Calculated properties

cubic perovskite BaNbO3, Ba-site Cs, on 1 of 8 sublattice sites | PBEsol (remark: doubtful) | substitutional energy: 1.87 eV